Formula & Symmetry & Case & Method & Result \\
\hline
Ti2Nb3VN6 & P3m1 & - & SevenNet-l3i5 (machine-learned potential) & bulk modulus K 266 GPa \\
Ga2PAs & #115 & shear strain of +0.75% between the [110] and [001] directions & GFN1-xTB (tight binding) & ΔE vs. the undeformed cell 0.165 meV/atom; shear stress 0.312 GPa \\